{"formula": "In-Ga-O in the amorphous phase (In:Ga at. ratio 3:1)", "case": "H atom (of a hydroxyl; nearest O at 0.972 and 2.05 Å; its O has In at 2.19 Å (which has 5 O), In at 2.21 Å (6 O)) at interstitial H (charge +1; as a hydroxyl; nearest metals In at 2.4 Å, In at 2.6 Å, Ga at 2.8 Å, In at 2.8 Å and In at 3.0 Å)", "xc": "LAK on r2SCAN geometries", "remark": "such values missed their lab check, which had only other elements; a learned potential made the glass; includes a lasting rearrangement of the glass", "²H NMR quadrupolar coupling parameter C_Q [MHz]": 0.277, "electric field gradient asymmetry parameter": 0.04}
{"formula": "amorphous In-Ga-Zn oxide (In:Ga:Zn = 3:1:1)", "case": "H atom (of a hydroxyl; nearest O at 0.973 and 2.11 Å; its O has Zn at 1.98 Å (which has 4 O), In at 2.10 Å (5 O)) at interstitial H (charge +1; as a hydroxyl; nearest metals Zn at 2.4 Å, In at 2.6 Å, In at 2.7 Å, In at 2.8 Å and In at 3.4 Å)", "xc": "LAK on r2SCAN geometries", "remark": "such values missed their lab check, which had only other elements; a learned potential made the glass", "²H NMR quadrupolar coupling parameter C_Q [MHz]": 0.273, "electric field gradient asymmetry parameter": 0.09}
{"formula": "In-Ga-Zn oxide (amorphous, 2:1:3 metal atomic ratio)", "case": "H atom (neighbours Zn at 1.62 Å (which has 3 O), In at 1.89 Å (5 O); nearest O at 2.24 and 2.34 Å) at interstitial H (charge -1; as H on metal; nearest metals Zn at 1.6 Å, In at 1.9 Å, Zn at 2.4 Å, Zn at 2.5 Å and Ga at 2.9 Å)", "xc": "HSE06 on r2SCAN geometries", "remark": "such values missed their lab check, which had only other elements; a learned potential made the glass; usually not the lowest form at this charge", "²H NMR quadrupolar coupling parameter C_Q [MHz]": 0.052, "electric field gradient asymmetry parameter": 0.69}
{"formula": "amorphous InGaZnO4 of low density (5.53 g/cm³)", "case": "H atom (neighbours In at 1.69 Å (which has 3 O); nearest O at 2.50 and 2.67 Å) at an O vacancy with one H 2.7 Å away (charge -1; as H on metal; the missing O was bonded to 2 In and 1 Zn; the metals nearest to the vacant site are Zn at 1.7 Å, In at 1.7 Å, In at 2.3 Å, Zn at 3.2 Å and In at 3.3 Å)", "xc": "LAK on r2SCAN geometries", "remark": "such values missed their lab check, which had only other elements; a learned potential made the glass; metals trap two of the electrons, and in HSE06 such forms are almost never as stable as charge +1", "²H NMR quadrupolar coupling parameter C_Q [MHz]": 0.072, "electric field gradient asymmetry parameter": 0.04}
{"formula": "In-Ga-Zn oxide (amorphous, 3:2:1 metal atomic ratio)", "case": "H atom (neighbours In at 1.83 Å (which has 4 O), In at 2.11 Å (4 O), In at 2.37 Å (6 O); nearest O at 2.43 and 2.54 Å) at an O vacancy holding one H (charge -1; as H on metal; the missing O was bonded to 2 In and 1 Ga; nearest metals Ga at 1.7 Å, In at 1.8 Å, In at 2.2 Å, Ga at 3.1 Å and Ga at 3.4 Å)", "xc": "HSE06 on r2SCAN geometries", "remark": "such values missed their lab check, which had only other elements; a learned potential made the glass; it may ionize in a larger cell; metals trap two of the electrons, and in HSE06 such forms are almost never as stable as charge +1", "²H NMR quadrupolar coupling parameter C_Q [MHz]": 0.048, "electric field gradient asymmetry parameter": 0.26}
{"formula": "In-Ga-Zn oxide (amorphous, 1:4:1 metal atomic ratio)", "case": "H atom (of a hydroxyl; nearest O at 0.966 and 2.35 Å; its O has Zn at 2.01 Å (which has 4 O), In at 2.16 Å (5 O)) at interstitial H (charge -1; as a hydroxyl; nearest metals Zn at 2.7 Å, In at 2.7 Å, In at 3.1 Å, Zn at 3.2 Å and Ga at 3.3 Å)", "xc": "LAK on r2SCAN geometries", "remark": "such values missed their lab check, which had only other elements; a learned potential made the glass; metals trap two of the electrons, and in HSE06 such forms are almost never as stable as charge +1", "²H NMR quadrupolar coupling parameter C_Q [MHz]": 0.303, "electric field gradient asymmetry parameter": 0.04}
{"formula": "In-Ga-O in the amorphous phase (In:Ga at. ratio 1:1)", "case": "H atom (of a hydroxyl; nearest O at 1.014 and 1.57 Å; its O has Ga at 1.87 Å (which has 4 O), Ga at 1.88 Å (4 O)) at interstitial H (charge +1; as a hydroxyl; nearest metals Ga at 2.3 Å, Ga at 2.4 Å, Ga at 2.7 Å, Ga at 2.8 Å and In at 2.9 Å)", "xc": "HSE06 on r2SCAN geometries", "remark": "such values missed their lab check, which had only other elements; a learned potential made the glass", "²H NMR quadrupolar coupling parameter C_Q [MHz]": 0.162, "electric field gradient asymmetry parameter": 0.18}
{"formula": "Ga-Zn-O in the amorphous phase (Ga:Zn at. ratio 2:1)", "case": "H atom (neighbours Ga at 1.59 Å (which has 3 O), Zn at 1.92 Å (4 O); nearest O at 2.54 and 2.72 Å) at an O vacancy holding one H (charge +1; as H on metal; the missing O was bonded to 2 Ga and 1 Zn; nearest metals Ga at 1.7 Å, Zn at 2.0 Å, Ga at 2.5 Å, Zn at 2.9 Å and Ga at 3.1 Å)", "xc": "HSE06 on r2SCAN geometries", "remark": "such values missed their lab check, which had only other elements; a learned potential made the glass; includes a lasting rearrangement of the glass", "²H NMR quadrupolar coupling parameter C_Q [MHz]": 0.075, "electric field gradient asymmetry parameter": 0.26}
{"formula": "Ga-Zn-O in the amorphous phase (Ga:Zn at. ratio 1:1)", "case": "H atom (of a hydroxyl; nearest O at 0.982 and 1.96 Å; its O has Ga at 1.89 Å (which has 4 O), Ga at 1.92 Å (4 O)) at interstitial H (charge +1; as a hydroxyl; nearest metals Ga at 2.4 Å, Ga at 2.5 Å, Ga at 2.6 Å, Zn at 2.9 Å and Zn at 3.1 Å)", "xc": "r2SCAN", "remark": "such values missed their lab check, which had only other elements; a learned potential made the glass; includes a lasting rearrangement of the glass", "²H NMR quadrupolar coupling parameter C_Q [MHz]": 0.242, "electric field gradient asymmetry parameter": 0.08}
{"formula": "amorphous Ga-Zn oxide (Ga:Zn = 5:1)", "case": "H atom (neighbours Ga at 1.55 Å (which has 3 O), Zn at 2.23 Å (4 O); nearest O at 2.51 and 2.66 Å) at interstitial H (charge -1; as H on metal; nearest metals Ga at 1.6 Å, Zn at 2.2 Å, Zn at 2.8 Å, Ga at 2.9 Å and Ga at 3.0 Å)", "xc": "r2SCAN", "remark": "such values missed their lab check, which had only other elements; a learned potential made the glass; usually not the lowest form at this charge", "²H NMR quadrupolar coupling parameter C_Q [MHz]": 0.082, "electric field gradient asymmetry parameter": 0.03}
{"formula": "In-Zn-O in the amorphous phase (In:Zn at. ratio 5:1)", "case": "H atom (neighbours Zn at 1.65 Å (which has 3 O), In at 1.90 Å (5 O); nearest O at 2.66 and 2.86 Å) at an O vacancy holding two H (charge 0; as two H on metals; the missing O was bonded to 2 In and 1 Zn; nearest metals Zn at 2.0 Å, In at 2.2 Å, In at 2.5 Å, Zn at 2.7 Å and In at 3.5 Å)", "xc": "LAK on r2SCAN geometries", "remark": "such values missed their lab check, which had only other elements; a learned potential made the glass; includes a lasting rearrangement of the glass", "²H NMR quadrupolar coupling parameter C_Q [MHz]": 0.060, "electric field gradient asymmetry parameter": 0.49}
{"formula": "amorphous In-Ga-Zn oxide (In:Ga:Zn = 4:1:1)", "case": "H atom (neighbours Ga at 1.69 Å (which has 3 O), In at 2.08 Å (5 O); nearest O at 2.53 and 2.65 Å) at an O vacancy holding one H (charge +1; as H on metal; the missing O was bonded to 2 In, 1 Ga and 1 Zn; nearest metals Ga at 1.6 Å, Zn at 2.1 Å, In at 2.4 Å, In at 2.5 Å and Ga at 3.2 Å)", "xc": "HSE06 on r2SCAN geometries", "remark": "such values missed their lab check, which had only other elements; a learned potential made the glass", "²H NMR quadrupolar coupling parameter C_Q [MHz]": 0.043, "electric field gradient asymmetry parameter": 0.65}